formula	space group	case	theory	remark	result
sapphire (Al2O3)	-	Hf dopant on an Al site complexed with an O vacancy (Hf_Al–V_O), charge -1, spin 1, about C1 symmetry, nucleus: O with 4 Al at 1.85 to 2.08 Å, 3.24 Å from the atom with the most spin	PBEsol on HSE06 geometries	the ground state is unsure	a_iso(¹⁷O) -19.5 MHz; anisotropic ¹⁷O hyperfine coupling constant b (A∥ = a + 2b) -2.89 MHz; nuclear quadrupole coupling constant of ¹⁷O 2.11 MHz; Voronoi atomic spin population ρ 0.058 electrons
monoclinic ZrO2	P21/c	Os on Zr's site, charge 0, spin 1, about C1 symmetry, nucleus: O with 1 Os at 2.05 Å and 3 Zr at 2.18 to 2.33 Å, 2.05 Å from the atom with the most spin	DD-PBE0 on HSE06 geometries	-	a_iso(¹⁷O) -5.15 MHz; anisotropic ¹⁷O hyperfine coupling constant b (A∥ = a + 2b) 3.81 MHz; nuclear quadrupole coupling constant of ¹⁷O -2.73 MHz; Voronoi atomic spin population ρ 0.089 electrons
monoclinic HfO2	P21/c	Lu on Hf's site next to Nb on Hf's site, charge +1, spin 1/2, about C1 symmetry, nucleus: O with 1 Nb at 1.89 Å, 1 Hf at 2.21 Å and 1 Lu at 2.21 Å, 2.85 Å from the atom with the most spin	DFT-HSE06	-	a_iso(¹⁷O) -5.13 MHz; anisotropic ¹⁷O hyperfine coupling constant b (A∥ = a + 2b) -4.17 MHz; nuclear quadrupole coupling constant of ¹⁷O -0.88 MHz; quadrupolar asymmetry parameter η_Q 0.89; Voronoi atomic spin population ρ 0.022 electrons; s-projected spin magnetization within the atom's PAW sphere 0.001 electrons
α-quartz SiO2	P3221	Hf dopant on a Si site complexed with a S dopant on an O site (Hf_Si–S_O), charge +3, spin 1/2, about C1 symmetry, nucleus: O with 1 Si at 1.66 Å and 1 Hf at 1.89 Å, 2.93 Å from the atom with the most spin	r2SCAN on HSE06 geometries	in a test radical the isotropic part was over 25% off the all-electron value	a_iso(¹⁷O) -8.85 MHz; anisotropic ¹⁷O hyperfine coupling constant b (A∥ = a + 2b) -2.90 MHz
HfSiO4	I41/amd	F dopant on an O site complexed with a N dopant on an O site (F_O–N_O), charge +1, spin 1/2, about Cs symmetry, nucleus: O with 1 Si at 1.63 Å and 2 Hf at 2.11 to 2.29 Å, 2.76 Å from the atom with the most spin, mean of 2 alike	DFT-HSE06	-	a_iso(¹⁷O) -10.3 MHz; anisotropic ¹⁷O hyperfine coupling constant b (A∥ = a + 2b) -4.48 MHz; Voronoi atomic spin population ρ 0.025 electrons; s-projected spin magnetization within the atom's PAW sphere 0.001 electrons; l = 1 component of the spin population in the atom's PAW sphere 0.021 electrons
HfZrO4	Pc	Ga on Hf's site next to W on Hf's site, polar orthorhombic phase, Hf and Zr in alternate (001) planes, charge 0, spin 1/2, about C1 symmetry, nucleus: O with 1 W at 1.94 Å, 1 Hf at 2.22 Å and 1 Zr at 2.22 Å, 1.94 Å from the atom with the most spin	r2SCAN on HSE06 geometries	in a test radical the isotropic part was over 25% off the all-electron value	a_iso(¹⁷O) -4.96 MHz; anisotropic ¹⁷O hyperfine coupling constant b (A∥ = a + 2b) -8.63 MHz
hexagonal La2O3	P-3m1	Fe on La's site, charge +1, spin 3, about Cs symmetry, nucleus: O with 5 La at 2.68 to 2.80 Å and 4 O at 2.97 to 3.02 Å, 3.31 Å from the atom with the most spin	r2SCAN on HSE06 geometries	in a test radical the isotropic part was over 25% off the all-electron value	a_iso(¹⁷O) -14.6 MHz; anisotropic ¹⁷O hyperfine coupling constant b (A∥ = a + 2b) -19.3 MHz
rock-salt MgO	-	Sc dopant on a Mg site complexed with a Sc dopant on a Mg site (Sc_Mg–Sc_Mg), charge +1, spin 1/2, about D2h symmetry, nucleus: O with 6 Mg at 2.09 to 2.10 Å, 4.71 Å from the atom with the most spin, mean of 2 alike	r2SCAN on HSE06 geometries	in a test radical the isotropic part was over 25% off the all-electron value	a_iso(¹⁷O) -2.37 MHz; anisotropic ¹⁷O hyperfine coupling constant b (A∥ = a + 2b) -0.29 MHz